With HSE06 with r2SCAN's spin-orbit shift, we obtain for the 2D heterostructure In2Se3-tet/PbBi2Te4 a calculated band gap of In2Se3-tet of 1.50 eV.